First-principles data

Task: estimate the DFT-PBEsol result for the band of the O-H stretch of hydrogen-bonded OH bonded to Si (one mode per cell) at the reacting site before the step Zr-O-H* + Hf(NMe2)4 → Zr-O-Hf(NMe2)3* + HNMe2 (earlier: ZrCl4 binds at O-H and loses Cl as HCl, then H2O replaces the grafted group's Cl with OH, releasing HCl (three times)) on α-cristobalite SiO2(101) with 4.9 single silanols per nm² (1.6 nm² cell) (remark: not checked against measurements; rough, from few k-points).
Answer: infrared intensity per cell, sum of the two in-plane polarizations 1700 km/mol